Calculated properties

According to r2SCAN+SOC, tetragonal Ca1 Pt2 Sc1 Zn1 (space group I-4m2) has an atomic volume of 20.1 Å^3/atom.